{"compound": "Fm-3m TbAs(100) on P4/nmm LaOBr(001)", "method": "r2SCAN+rVV10", "smallest cross-interface atomic separation [Å]": 2.95, "interface dipole potential [eV]": 0.15}
{"compound": "CoSi₂(111) [Fm-3m]/Ta₂O₅(110) [C2/c]", "method": "r2SCAN+rVV10", "remark": "this method failed a lab check: work of separation", "work of separation per unit area [J/m^2]": 1.26}
{"compound": "In0.8125Al0.1875As0.8125Sb0.1875/GaAs0.0625Sb0.9375 on InAs(110)", "method": "HSE06+SOC", "conduction band offset of GaAs₀.₀₆₂₅Sb₀.₉₃₇₅ with respect to In₀.₈₁₂₅Al₀.₁₈₇₅As₀.₈₁₂₅Sb₀.₁₈₇₅ [eV]": 0.574, "valence band offset of In₀.₈₁₂₅Al₀.₁₈₇₅As₀.₈₁₂₅Sb₀.₁₈₇₅ with respect to GaAs₀.₀₆₂₅Sb₀.₉₃₇₅ [eV]": -0.504, "computed energy gap of In₀.₈₁₂₅Al₀.₁₈₇₅As₀.₈₁₂₅Sb₀.₁₈₇₅ [eV]": 0.474, "computed energy gap of GaAs₀.₀₆₂₅Sb₀.₉₃₇₅ [eV]": 0.544}
{"compound": "LaₓBi₁₋ₓScO₃ (x = 0.5)/PbSnO₃ interface, strained to La₀.₅Bi₀.₅ScO₃ (001)", "method": "a dielectric-dependent hybrid+SOC", "valence band offset of La₀.₅Bi₀.₅ScO₃ with respect to PbSnO₃ [eV]": 0.114, "computed energy gap of La₀.₅Bi₀.₅ScO₃ [eV]": 3.841, "computed energy gap of PbSnO₃ [eV]": 3.020}
{"compound": "CoSi deposited on 4H-SiC(0001)", "expt.": "CoSi on SiC (α): Schottky barrier for electrons 1.05 eV (n-type, polycrystalline silicide contact)", "method": "r2SCAN with HSE06 band edges", "remark": "this method failed its lab check", "Schottky barrier to the conduction band [eV]": 1.24, "Schottky barrier to the valence band [eV]": 1.89}
{"compound": "LaOBr(001) [P4/nmm]/WN(10-10) [P-6m2]", "method": "r2SCAN+rVV10", "remark": "this method missed its lab check", "electronic contribution to the film's out-of-plane dielectric constant": 4.27}
{"compound": "Rh(111) in contact with CaZrO₃(001) (orthorhombic perovskite structure)", "method": "r2SCAN+rVV10", "interfacial distance [Å]": 1.77}
{"compound": "MoP₂(111) [Cmc2₁]/RbLaSe₂(0001) [R-3m] Schottky contact", "method": "r2SCAN+rVV10 with HSE06 band edges", "remark": "this method failed a lab check: a barrier's change between two metals on one substrate", "Schottky barrier to the conduction band [eV]": 2.72, "Schottky barrier to the valence band [eV]": 0.15}
{"compound": "CuS₂(100) [Pa-3]/BaHBr(001) [P4/nmm]", "method": "r2SCAN+rVV10", "smallest cross-interface atomic separation [Å]": 3.22, "interface dipole potential [eV]": -0.18}
{"compound": "MgAl₂Se₄/MoTe₂ bilayer", "method": "r2SCAN+rVV10 with HSE06 band edges", "remark": "this method failed a lab check: barrier for holes", "valence band offset of MoTe₂ with respect to MgAl₂Se₄ [eV]": 0.309}
{"compound": "CaMoO₄(101) [I4₁/a]/SnWO₄(110) [Pnna]", "method": "r2SCAN+rVV10", "work of separation per unit area [J/m^2]": 0.77, "smallest cross-interface atomic separation [Å]": 2.09, "interface dipole potential [eV]": -0.52}
{"compound": "largely disordered Tl/a-Al₂O₃ gate stack, with 4.5 O/nm² at the interface", "method": "r²SCAN", "remark": "a learned potential made the glass", "vacuum work function of the separated metal slab [eV]": 4.066}
{"compound": "Sc₃InN(100) [Pm-3m]/ScPt(110) [Pm-3m]", "method": "r2SCAN+rVV10", "work of separation per unit area [J/m^2]": 2.51, "smallest cross-interface atomic separation [Å]": 2.38, "Φ(Sc₃InN) − Φ(ScPt) [eV]": -0.29}
{"compound": "crystalline Ti3MoN4 on amorphous Al2O3 with 2 O/nm² between them", "method": "r²SCAN", "remark": "a learned potential made the glass", "vacuum work function of the separated metal slab [eV]": 4.651, "unrelaxed W_sep [J/m^2]": 2.687}
{"compound": "La(0001) [P6₃/mmc]/InGaO₃(0001) [P6₃/mmc] Schottky contact", "method": "r2SCAN+rVV10 with HSE06 band edges", "remark": "this method failed a lab check: a barrier's change between two metals on one substrate", "Schottky barrier to the conduction band [eV]": -0.49, "Schottky barrier to the valence band [eV]": 3.79}
{"compound": "TiN(100)/ML SnSe contact", "method": "r2SCAN+rVV10 with HSE06 band edges", "remark": "the sheet didn't stay whole; this method failed a lab check: a barrier's change between two contacts, against spectra", "Schottky barrier to the conduction band [eV]": 0.039, "Schottky barrier to the valence band [eV]": 1.506}
{"compound": "Pt₂B(0001) [P6₃/mmc]/ZnS(110) [F-43m]", "method": "r2SCAN+rVV10", "smallest cross-interface atomic separation [Å]": 2.38, "interface dipole potential [eV]": 0.44}
{"compound": "PtZn deposited on ZnO(0001)", "method": "r²SCAN", "interface energy E_int [J/m^2]": 1.41}
{"compound": "Fm-3m CoSi2(110) on I-42m NiSi3P4(102)", "method": "r2SCAN+rVV10", "smallest cross-interface atomic separation [Å]": 2.20, "interface dipole potential [eV]": 0.08}
{"compound": "ReO₃ deposited on GaN(000-1)", "method": "r²SCAN", "interface energy E_int [J/m^2]": -0.86}
{"compound": "LiGa(100) [Fd-3m]/FeAs₂(101) [Pnnm]", "method": "r2SCAN+rVV10", "smallest cross-interface atomic separation [Å]": 2.52, "interface dipole potential [eV]": -1.23}
{"compound": "BaSi deposited on Si(111), with La segregation", "method": "r2SCAN with HSE06 band edges", "remark": "this method failed its lab check", "Schottky barrier to the conduction band [eV]": 0.48, "Schottky barrier to the valence band [eV]": 0.64}
{"compound": "4H-SiC channel with an a-Ta₀.₇Sc₀.₃O₂.₂ dielectric", "method": "dielectric-dependent PBE0", "remark": "a learned potential made the glass", "computed insulator band gap [eV]": 5.830}
{"compound": "TiB₂ deposited on Si(001)", "method": "r2SCAN with HSE06 band edges", "remark": "this method failed its lab check", "Schottky barrier to the conduction band [eV]": 0.38, "Schottky barrier to the valence band [eV]": 0.74}